Computed values

Q: What does PBEsol ΔSCF on r2SCAN+rVV10 geometries give for a Cl atom (bonded to Si of the surface; one of 3 alike) of reacted PCl3 (split into P (on Si) and 3 × Cl (on Si)) on bare Si(100), with buckled dimers (p(2×2)) (coverage 0.85 per nm²) (remark: not checked against measurements; other products may be lower)?
A: The ΔEB(Cl 2p3/2) relative to P-bonded Cl in PCl3 gas is -2.42 eV.

Q: What does PBEsol ΔSCF on r2SCAN+rVV10 geometries give for a Cl atom (bonded to Al) of intact adsorbed AlMe2Cl on amorphous SiO2 with 4.1 Si-CH3 per nm² (coverage 0.69 per nm²) (remark: not checked against measurements; one small patch, and a learned potential made the glass)?
A: The core-level Cl 2p3/2 binding-energy shift (relative to Cl bonded to Al in gaseous AlMe2Cl) is -2.10 eV.

Q: What does PBEsol ΔSCF on r2SCAN+rVV10 geometries give for a Cl atom (bonded to Mo; one of 2 alike) of intact adsorbed MoOCl4 on a-HfO2 functionalized with OH at 6.7 groups/nm² (at a coverage of 0.84/nm²) (remark: not checked against measurements; one small patch, and a learned potential made the glass; at best metastable, as a reacted form is lower; a bond of the surface opens; less sure, as electrons probably drifted into a level that the hole pulls down)?
A: The ΔEB(Cl 2p3/2) relative to Mo-bonded Cl in MoOCl4 gas is -2.55 eV.

Q: What does PBEsol ΔSCF on r2SCAN+rVV10 geometries give for a Cl atom (in Cl3OW; bonded to W) of reacted WOCl4 (split into Cl3OW (on Al and Ru) and Cl (on Al and Ru)) on clean RuAl(110) surface (at a coverage of 1.00/nm²) (remark: not checked against measurements; other products may be lower)?
A: The Cl 2p3/2 XPS chemical shift referenced to Cl bonded to W in the free WOCl4 molecule after addition of the adsorbate-free surface's work function is -2.59 eV.

Task: estimate the PBEsol ΔSCF on r2SCAN+rVV10 geometries result for a Cl atom (in Cl3Hf; bonded to Hf) of the adsorbed product of the step O-H* + HfCl4 → O-HfCl3* + HCl on hydroxyl-terminated hexagonal La2O3(0001) with a surface OH density of 10.0 nm⁻² (at a coverage of 0.83/nm²) (remark: not checked against measurements; one of several forms of this termination; the surface is metastable, as it has a lower form; the product may have lower forms; a little less sure, as it converged slowly).
Answer: ΔEB(Cl 2p3/2) relative to Hf-bonded Cl in HfCl4 gas -4.16 eV

Q: What does HSE06 ΔSCF on r2SCAN+rVV10 geometries give for a Cl atom (in Cl3Hf; bonded to Hf; one of 3 alike) of the adsorbed product of the step S-H* + HfCl4 → S-HfCl3* + HCl on zinc-blende ZnS(110), with one H2S for each top Zn, a third of them split into SH and H (at a coverage of 0.82/nm²) (remark: not checked against measurements; the surface is metastable, as it has a lower form; the product may have lower forms)?
A: The ΔEB(Cl 2p3/2) relative to Hf-bonded Cl in HfCl4 gas is -2.76 eV.

Task: estimate the r2SCAN ΔSCF on r2SCAN+rVV10 geometries result for a Cl atom (in Cl2Mo; bonded to Mo, and to Ru of the surface; one of 2 alike) of the adsorbed product of the step MoCl3* → MoCl2* + Cl* (earlier: MoCl5 dissociates at its bond to Cl, then the fragment gives Cl to the face) on pristine ruthenium (0001) substrate (at a coverage of 0.99/nm²) (remark: not checked against measurements; the product may have lower forms).
Answer: Cl 2p3/2 XPS chemical shift referenced to Cl bonded to H in the free HCl molecule after addition of the adsorbate-free surface's work function -3.64 eV, Cl 2p3/2 binding-energy shift excluding final-state relaxation, relative to Cl bound to H in gaseous HCl and aligned to the vacuum level by adding the adsorbate-free work function 0.57 eV and Cl 2p3/2 core-level shift minus its initial-state part, both relative to Cl bonded to H in gas-phase HCl and with the adsorbate-free surface work function added -4.21 eV

Q: What does PBEsol ΔSCF on r2SCAN+rVV10 geometries give for a Cl atom (bonded to 3 W of the surface; one of 2 alike) of reacted BCl3 (split into BCl (on W) and 2 × Cl (on W)) on pristine tungsten (110) substrate (at a coverage of 0.88/nm²) (remark: not checked against measurements; other products may be lower)?
A: The Cl 2p3/2 XPS chemical shift referenced to Cl bonded to B in the free BCl3 molecule after addition of the adsorbate-free surface's work function is -2.30 eV.

Q: What does r2SCAN ΔSCF on r2SCAN+rVV10 geometries give for a Cl atom (in Cl3Mo; bonded to Mo) of the adsorbed product of the step MoCl4* → MoCl3* + Cl* (earlier: MoCl5 dissociates at its bond to Cl) on bare Co(0001) (coverage 1.19 per nm²) (remark: not checked against measurements; the product may have lower forms)?
A: The Cl 2p3/2 XPS chemical shift referenced to Cl bonded to H in the free HCl molecule after addition of the adsorbate-free surface's work function is -4.12 eV, the Cl 2p3/2 binding-energy shift excluding final-state relaxation, relative to Cl bound to H in gaseous HCl and aligned to the vacuum level by adding the adsorbate-free work function is 0.30 eV and the Cl 2p3/2 core-level shift minus its initial-state part, both relative to Cl bonded to H in gas-phase HCl and with the adsorbate-free surface work function added is -4.42 eV.

Q: What does RPBE ΔSCF on r2SCAN+rVV10 geometries give for a Cl atom (bonded to Si; one of 2 alike) of intact adsorbed SiH2Cl2 on Ir(111)-(2×2) with 0.25 ML of O in fcc sites (at a coverage of 0.98/nm²) (remark: not checked against measurements; at best metastable, as a reacted form is lower)?
A: The Cl 2p3/2 XPS chemical shift referenced to Cl bonded to Si in the free SiH2Cl2 molecule after addition of the adsorbate-free surface's work function is -1.17 eV.

Q: What does PBEsol ΔSCF on r2SCAN+rVV10 geometries give for a Cl atom (in ClIn; bonded to In) of reacted InCl3 (split into ClIn (on Cu) and 2 × Cl (on Cu)) on pristine copper (111) substrate (at a coverage of 1.14/nm²) (remark: not checked against measurements; other products may be lower; a charge-transfer final state, so the main line may lie higher)?
A: The Cl 2p3/2 XPS chemical shift referenced to Cl bonded to In in the free InCl3 molecule after addition of the adsorbate-free surface's work function is -2.91 eV.

Task: estimate the r2SCAN ΔSCF on r2SCAN+rVV10 geometries result for a Cl atom (bonded to 3 Rh of the surface) of reacted HCl (split into Cl (on Rh) and H (on Rh)) on bare Rh(111) (coverage 1.01 per nm²) (remark: not checked against measurements; other products may be lower).
Answer: Cl 2p3/2 XPS chemical shift referenced to Cl bonded to H in the free HCl molecule after addition of the adsorbate-free surface's work function -3.62 eV, Cl 2p3/2 binding-energy shift excluding final-state relaxation, relative to Cl bound to H in gaseous HCl and aligned to the vacuum level by adding the adsorbate-free work function 1.05 eV and Cl 2p3/2 core-level shift minus its initial-state part, both relative to Cl bonded to H in gas-phase HCl and with the adsorbate-free surface work function added -4.67 eV

Q: What does r2SCAN ΔSCF on r2SCAN+rVV10 geometries give for a Cl atom (bonded to Ge of the surface) of the adsorbed product of the step MoO2Cl2 → MoO2Cl* + Cl* on pristine p(2×2)-reconstructed Ge(100) with buckled dimers (at a coverage of 0.78/nm²) (remark: not checked against measurements; the product may have lower forms)?
A: The ΔEB(Cl 2p3/2) relative to Mo-bonded Cl in MoO2Cl2 gas is -3.53 eV, the initial-state Cl 2p3/2 chemical shift referenced to Mo-bonded Cl in the free MoO2Cl2 molecule is -1.46 eV and the core-hole screening part of the Cl 2p3/2 CLS relative to Cl bonded to Mo in an isolated MoO2Cl2 molecule is -2.07 eV.

Q: What does r2SCAN ΔSCF on r2SCAN+rVV10 geometries give for a Cl atom (bonded to Ta; accepting an H bond from N; one of 5 alike) of intact adsorbed TaCl5 on a-Si3N4 with 4.3 NH2/nm² and 4.3 NH/nm² (at a coverage of 0.86/nm²) (remark: not checked against measurements; one small patch, and a learned potential made the glass; the surface is metastable, as it has a lower form; a bond of the surface opens)?
A: The shift in chlorine 2p3/2 binding energy from that of chlorine bonded to tantalum at a distance of 2.32 Å in TaCl5 vapour is -2.98 eV, the initial-state part of the Cl 2p3/2 shift (relative to Cl bonded to Ta in gaseous TaCl5, 2.32 Å from its heavy neighbour) is -2.06 eV and the final-state (screening) part of the Cl 2p3/2 shift (relative to Cl bonded to Ta in gaseous TaCl5, 2.32 Å from its heavy neighbour) is -0.92 eV.

Q: What does HSE06 ΔSCF on r2SCAN+rVV10 geometries give for a Cl atom (bonded to Ti) of intact adsorbed TiCl4 on pristine α-Al2O3(0001) (at a coverage of 0.73/nm²) (remark: not checked against measurements; partly dissociated, with a bond stretched by over 18%)?
A: The ΔEB(Cl 2p3/2) relative to Ti-bonded Cl in TiCl4 gas is -2.64 eV.

Q: What does r2SCAN ΔSCF on r2SCAN+rVV10 geometries give for a Cl atom (bonded to Mo; one of 2 alike) of intact adsorbed MoO2Cl2 on (110) surface of molybdenum with a 2×1 superstructure of oxygen in threefold hollows at half-monolayer coverage (at a coverage of 0.89/nm²) (remark: not checked against measurements; partly dissociated, with a bond stretched by over 18%)?
A: The Cl 2p3/2 XPS chemical shift referenced to Cl bonded to Mo in the free MoO2Cl2 molecule after addition of the adsorbate-free surface's work function is -3.54 eV, the Cl 2p3/2 binding-energy shift excluding final-state relaxation, relative to Cl bound to Mo in gaseous MoO2Cl2 and aligned to the vacuum level by adding the adsorbate-free work function is -1.07 eV and the Cl 2p3/2 core-level shift minus its initial-state part, both relative to Cl bonded to Mo in gas-phase MoO2Cl2 and with the adsorbate-free surface work function added is -2.47 eV.

Task: estimate the r2SCAN ΔSCF on r2SCAN+rVV10 geometries result for a Cl atom (bonded to Si) of intact adsorbed SiH2Cl2 on a-InGaZnO4 functionalized with OH at 6.9 groups/nm² (at a coverage of 0.86/nm²) (remark: not checked against measurements; one small patch, and a learned potential made the glass; the surface is metastable, as it has a lower form; at best metastable, as a reacted form is lower).
Answer: ΔEB(Cl 2p3/2) relative to Si-bonded Cl in SiH2Cl2 gas -1.97 eV, initial-state Cl 2p3/2 chemical shift referenced to Si-bonded Cl in the free SiH2Cl2 molecule -0.42 eV and core-hole screening part of the Cl 2p3/2 CLS relative to Cl bonded to Si in an isolated SiH2Cl2 molecule -1.55 eV

Q: What does PBEsol ΔSCF on r2SCAN+rVV10 geometries give for a Cl atom (bonded to Al and 2 Ni of the surface) of reacted SiCl4 (split into Cl3Si (on Al and Ni) and Cl (on Al and Ni)) on bare NiAl(110) (coverage 1.08 per nm²) (remark: not checked against measurements; other products may be lower)?
A: The Cl 2p3/2 XPS chemical shift referenced to Cl bonded to Si in the free SiCl4 molecule after addition of the adsorbate-free surface's work function is -2.93 eV.

Task: estimate the r2SCAN ΔSCF on r2SCAN+rVV10 geometries result for a Cl atom (bonded to Hf, and to Mg of the surface; one of 4 alike) of intact adsorbed HfCl4 on clean MgO(100) surface (at a coverage of 0.71/nm²) (remark: not checked against measurements; a bond of the surface opens).
Answer: ΔEB(Cl 2p3/2) relative to Hf-bonded Cl in HfCl4 gas -2.59 eV, initial-state Cl 2p3/2 chemical shift referenced to Hf-bonded Cl in the free HfCl4 molecule -1.66 eV and core-hole screening part of the Cl 2p3/2 CLS relative to Cl bonded to Hf in an isolated HfCl4 molecule -0.93 eV

Q: What does RPBE ΔSCF on r2SCAN+rVV10 geometries give for a Cl atom (in Cl3Ti; bonded to Ti, and to Si of the surface; one of 2 alike) of reacted TiCl4 (split into Cl3Ti (on Co and Si) and Cl (on Co and Si)) on bare CoSi2(111), ending in a Si-Co-Si trilayer (coverage 0.91 per nm²) (remark: not checked against measurements; other products may be lower)?
A: The Cl 2p3/2 XPS chemical shift referenced to Cl bonded to Ti in the free TiCl4 molecule after addition of the adsorbate-free surface's work function is -2.14 eV.

Q: What does r2SCAN ΔSCF on r2SCAN+rVV10 geometries give for a Cl atom (in CH3AlCl; bonded to Al, and to Al of the surface) of reacted AlMe2Cl (split into CH3AlCl (on Al and N) and CH3 (on Al)) on clean AlN(10-10) surface (at a coverage of 1.08/nm²) (remark: not checked against measurements; other products may be lower)?
A: The core-level Cl 2p3/2 binding-energy shift (relative to Cl bonded to Al in gaseous AlMe2Cl) is -0.62 eV, the initial-state part of the Cl 2p3/2 shift (relative to Cl bonded to Al in gaseous AlMe2Cl) is 1.00 eV and the final-state (screening) part of the Cl 2p3/2 shift (relative to Cl bonded to Al in gaseous AlMe2Cl) is -1.62 eV.

Q: What does r2SCAN ΔSCF on r2SCAN+rVV10 geometries give for a Cl atom (in AlCl2; bonded to Al) of reacted AlMeCl2 (split into AlCl2 (on Ni and Si) and CH3 (on Si)) on NiSi(010) (clean surface, Pnma indexing, b = shortest axis) (at a coverage of 0.89/nm²) (remark: not checked against measurements; the thin slab distorts; the surface is metastable, as it has a lower form; other products may be lower)?
A: The core-level Cl 2p3/2 binding-energy shift (relative to Cl bonded to Al in gaseous AlMeCl2, after adding the adsorbate-free surface's work function) is -2.77 eV, the initial-state part of the Cl 2p3/2 shift (relative to Cl bonded to Al in gaseous AlMeCl2, after adding the adsorbate-free surface's work function) is -0.64 eV and the final-state (screening) part of the Cl 2p3/2 shift (relative to Cl bonded to Al in gaseous AlMeCl2, after adding the adsorbate-free surface's work function) is -2.13 eV.

Q: What does r2SCAN ΔSCF on r2SCAN+rVV10 geometries give for a Cl atom (bonded to 3 Ta of the surface; Cl-surface Ta 2.52 to 2.63 Å; one of 2 alike) of reacted AlCl3 (split into Al (on Ta) and 3 × Cl (on Ta)) on pristine tantalum (110) substrate (at a coverage of 0.81/nm²) (remark: not checked against measurements; other products may be lower)?
A: The Cl 2p3/2 XPS chemical shift referenced to Cl bonded to Al in the free AlCl3 molecule after addition of the adsorbate-free surface's work function is -2.03 eV, the Cl 2p3/2 binding-energy shift excluding final-state relaxation, relative to Cl bound to Al in gaseous AlCl3 and aligned to the vacuum level by adding the adsorbate-free work function is 1.25 eV and the Cl 2p3/2 core-level shift minus its initial-state part, both relative to Cl bonded to Al in gas-phase AlCl3 and with the adsorbate-free surface work function added is -3.28 eV.

Q: What does RPBE ΔSCF on r2SCAN+rVV10 geometries give for a Cl atom (bonded to Mo, and to Ti of the surface; one of 2 alike) of intact adsorbed MoO2Cl2 on bare, unpassivated (001) surface of the C54 polymorph of TiSi2 (at a coverage of 0.64/nm²) (remark: not checked against measurements; the thin slab distorts; the surface is metastable, as it has a lower form; partly dissociated, with a bond stretched by over 18%; at best metastable, as a reacted form is lower)?
A: The Cl 2p3/2 XPS chemical shift referenced to Cl bonded to Mo in the free MoO2Cl2 molecule after addition of the adsorbate-free surface's work function is -4.15 eV.

Task: estimate the HSE06 ΔSCF on r2SCAN+rVV10 geometries result for a Cl atom (bonded to Si, and to Zr of the surface) of intact adsorbed SiMe3Cl on OH-terminated m-ZrO2(-111) (4.5 bridging OH nm⁻²) (at a coverage of 0.75/nm²) (remark: not checked against measurements; at best metastable, as a reacted form is lower).
Answer: Cl 2p3/2 core-level shift vs. Si-bonded Cl in gaseous Me3SiCl -0.52 eV

Task: estimate the r2SCAN ΔSCF on r2SCAN+rVV10 geometries result for a Cl atom (in ClH2Si; bonded to Si) of the adsorbed product of the step Si-H* + SiH2Cl2 → Si-SiH2Cl* + HCl on (2×1)-reconstructed Si0.5Ge0.5(100) with each dimer atom capped by a single H (at a coverage of 0.82/nm²) (remark: not checked against measurements; one random arrangement of the alloy; the product may have lower forms).
Answer: ΔEB(Cl 2p3/2) relative to Si-bonded Cl in SiH2Cl2 gas -2.20 eV, initial-state Cl 2p3/2 chemical shift referenced to Si-bonded Cl in the free SiH2Cl2 molecule -0.43 eV and core-hole screening part of the Cl 2p3/2 CLS relative to Cl bonded to Si in an isolated SiH2Cl2 molecule -1.77 eV

Task: estimate the PBEsol ΔSCF on r2SCAN+rVV10 geometries result for a Cl atom (bonded to Ta of the surface) of reacted ClF3 (split into Cl (on Ta) and 3 × F (on Ta)) on adsorbate-free cubic-phase TaN(100) with structural distortion (at a coverage of 0.65/nm²) (remark: not checked against measurements; the thin slab distorts; the surface is metastable, as it has a lower form; the slab is probably too thin, so it may be 0.4 eV off; other products may be lower).
Answer: ΔEB(Cl 2p3/2) relative to Cl bound to 3 F in ClF3(g), with the adsorbate-free work function φ added to the Fermi-referenced EB -10.81 eV